Calculated properties

Task: estimate the r²SCAN+rVV10 result for a bilayer of α-In2Se3-type In2S3 (fourfold side down) on α-In2Se3-type In2S3 (fourfold side up) sliding from AcBbA BaAcB to AcBbA CbBaC stacking (sites lettered from the bottom, anions in capitals) (remark: not checked against measurements).
Answer: magnitude of the electrostatic potential step across a lone α-In2Se3-type In2S3 layer on this lattice 1.64 V